Crystal  Case  Theory  Remark  min. Cu-H bond distance [Å]  Longest Cu-H bond distance [Å]  r(Cu-O) [Å]  Surface–adsorbate Cu–B bond length [Å]
clean (111) surface of Cu₂O  surface Cu atom (bonded to 2 H and O, and to B of the adsorbate; 0.5 Å below the adsorbate-free surface's top heavy atom) beside reacted B2H6 (rearranged), coverage 0.81 per nm²  r²SCAN+rVV10  another termination may be more stable; the surface is metastable, as it has a lower form; includes a rearrangement of the slab; other products may be lower  1.73  1.80  1.88  2.10